First-principles data

Within TPSS, KScN$_{2}$I$_{2}$ (P4/mbm) (remark: doubtful: it includes the strain energy of another functional's geometry) is found to have a heat of formation of -0.94 eV per atom. Within DFT (PBEsol), LaHo3N4 (Pm-3m) is found to have a net magnetization of 1.50 μB per atom. ZrTiS4 (I-4m2) (+2% biaxial strain in the (110) plane) was studied in DFT (PBEsol) (remark: doubtful), where its DOS within ~0.2 eV of E$_{F}$ equals 0.093 states/eV per atom. PdNi$_{3}$ (P4/mmm) was studied in PW91, where its DOS within ~0.2 eV of E$_{F}$ equals 1.640 states/eV per atom, its average Fermi velocity equals 2.293 10⁵ m/s, its spin polarization near E$_{F}$ equals -74.69 % and its maximum site-projected spin moment equals 0.685 μB.